Crystal, Symmetry, Case, Method, Result
NTa, P63/mmc, (0001) in-plane biaxial strain of -4.5%, AM05, electronic density of states near the Fermi level (within about 0.2 eV) 0.177 states/eV per atom; mean Fermi speed 6.251 10⁵ m/s; strain energy 118.4 meV atom⁻¹; average in-plane stress (tensile positive) -43.64 GPa
Co3Ge2PtSi2, Amm2, -, PBE, ΔEf -0.26 eV per atom